otherwise H-covered Si(110), reaction Si4H10(g) → Si2H5* + Si2H5* (dissociative adsorption) at two bonded surface atoms (bare Si and bare Si), 1.25 nm² cell
functional: RPBE//r2SCAN+rVV10
remark: not checked against measurements
E_ads before reaction (negative = bound): 0.38 eV
reaction energy ΔE, separated reactants → product: -1.20 eV

amorphous In-Zn oxide (In:Zn = 1:5), O atom (neighbours Zn at 1.93 Å (which has 5 O), Zn at 1.94 Å (3 O), Zn at 2.03 Å (5 O), In at 2.17 Å (6 O); 3.0 Å from the defect) at an O vacancy holding one H (charge -1; as H on metal; the missing O was bonded to 4 Zn; nearest metals Zn at 1.8 Å, Zn at 1.9 Å, Zn at 2.4 Å, Zn at 2.6 Å and Zn at 3.2 Å)
functional: r²SCAN
remark: not checked against measurements; a learned potential made the glass; it may ionize in a larger cell; metals trap two of the electrons, and in HSE06 such forms are almost never as stable as charge +1; without the cell's charged background, about 0.2 eV higher per unit of positive charge; with the core hole its sign may differ
O 1s binding energy shift in the initial-state approximation, relative to the O mean in the pristine film: -0.51 eV
initial-state oxygen 1s core-electron binding energy minus that of the same atom without the defect: -0.53 eV

N on O's site in amorphous In-Zn oxide (In:Zn = 2:1), at an O site originally bonded to Zn at 2.07 Å, Zn at 2.10 Å, In at 2.17 Å, In at 2.32 Å
functional: DD-PBE0
remark: a learned potential made the glass; not checked against measurements, and a related check on crystals missed; one site in one model
Ec − ε(+/-): 0.66 eV
ε(+/-) − Ev: 1.89 eV

wurtzite ZnO [P63mc], N on O's site next to a vacancy of O, in its lowest form at each charge
functional: HSE
remark: not checked against measurements
relaxation volume of the defect with charge -1, electron chemical potential at the VBM: -6.3 Å^3
relaxation volume in charge state -1 with the Fermi level at the conduction band minimum: -8.9 Å^3
strain derivative of the defect formation energy, dE_f/dε, for biaxial tension in the (001) plane, q = -1, EF at the VBM: 87 meV/%
dE_f/dε for uniaxial stress ∥ [100] (ε > 0 in tension, q = -1, EF = E_VBM, min. over orientations): 22 meV/%
max. dE_f/dε over orientations (uniaxial stress ∥ [100], tensile ε > 0, q = -1, EF = E_VBM): 30 meV/%

β-silicon nitride, Cd incorporated on the Si sublattice (Cd_Si), net spin 1 μB at charge +1 and 2 μB at charge 0
functional: r²SCAN
remark: the spin is unsure; one charge would lose its carrier to a band
offset ΔQ of the potential energy curve minima for charge states +1 and 0: 4.28 amu^½ Å
maximum atomic displacement between charge states +1 and 0: 0.77 Å

elementary step PtF4* → PtF3* + F* on the Si-terminated (011) surface of PtSi (axes b < a < c)
functional: harmonic transition-state theory on r2SCAN+rVV10//rev-vdW-DF2
remark: the same calculation in rev-vdW-DF2 missed its lab check on barriers; further bonds break past the saddle
log10 of the forward rate coefficient in s⁻¹ at 200 °C: 11.4
log10 of the forward rate coefficient in s⁻¹ at 300 °C: 11.7
log10 of the forward rate coefficient in s⁻¹ at 400 °C: 11.9
log10(k_rev/s⁻¹) at 300 °C, per site at unit coverages: -2.8

Pca2₁ ZrO2 with 3.12% Ba on cation sites, compensated by vacancies on 1.56% of O sites, (111) film at +3% biaxial strain, one quasi-random Zr31BaO63 cell, uniform polarization reversal with oxygen crossing the cation planes, through Pbcm
functional: HSE06 on r2SCAN+rVV10 geometries
remark: not checked against measurements
switching barrier Eb: 177.8 meV per formula unit

HBr adsorbed at the bare (10-10) facet of AlN, coverage 1.08 per nm², intact
functional: r2SCAN+rVV10
remark: at best metastable, as a reacted form is lower in r2SCAN+rVV10
shortest Br(adsorbate)-Al(surface) bond length: 2.62 Å
largest change in Br–H bond distance upon adsorption: 0.023 Å

amorphous gallium zinc oxide with an atomic Ga:Zn ratio of 1:1, O atom (bonded to 2 Ga and 1 Zn; 3.61 Å from the defect) at interstitial H (charge +1; as a hydroxyl; nearest metals Ga at 2.4 Å, Ga at 2.6 Å, Zn at 2.6 Å, Zn at 2.6 Å and Zn at 2.6 Å)
functional: HSE06 on r2SCAN geometries
remark: such values missed their lab check; a learned potential made the glass; includes a lasting rearrangement of the glass
¹⁷O C_Q: 5.88 MHz

a-SiO2 (4.1 OH/nm²), band of the antisymmetric Si-O stretch of O bonded to two Si (one mode per cell) at the reacting site after the step O-H* + SiHCl3 → O-SiHCl2* + HCl, 1.5 nm² cell
functional: r2SCAN+rVV10
remark: not checked against measurements; one small patch, and a learned potential made the glass; the product may have lower forms
IR band intensity per simulation cell (electric field along the surface normal): 210 km/mol

surface reaction AlCl2_ads → AlCl_ads + Cl_ads on Al3Sc(111), Al/Sc termination
functional: harmonic transition-state theory on rev-vdW-DF2
remark: this method missed its lab check on barriers
log10 of the forward rate coefficient in s⁻¹ at 200 °C: 10.6
log10 of the forward rate coefficient in s⁻¹ at 300 °C: 11.0
log10 of the forward rate coefficient in s⁻¹ at 400 °C: 11.3
log10(k_rev/s⁻¹) at 300 °C, per site at unit coverages: 10.3

organosilicate glass (SiCOH) with 25% of its bridges as Si-CH2-Si (Si32C16O48H32 model), one H2O molecule, at one cell's bottleneck, centred 1.75 Å from the nearest atom of the undisturbed glass, closest contact H to O 1.89 Å
functional: PBE0-D3(BJ) on r2SCAN+rVV10 geometries
remark: not checked against measurements; the glass is a bond-switching model
permeation energy barrier ΔE_perm (top of the easiest pathway through the glass, with the free gas as zero): -0.16 eV
diffusion energy barrier ΔE_diff (top of the easiest pathway through the glass, with the lowest-energy site as zero): 0.39 eV